According to TM, GaMn6Si3Sn2 (space group Cmmm) has a density of states within about 0.4 eV of the Fermi energy of 0.787 states/eV per atom, a spin polarization near the Fermi level of -51.03 % and a maximum local spin moment of 1.779 μ_B.
According to MS-PBEl, CSc8Si5 (space group I-4) has a density of states within about 0.4 eV of the Fermi energy of 0.414 states/eV per atom.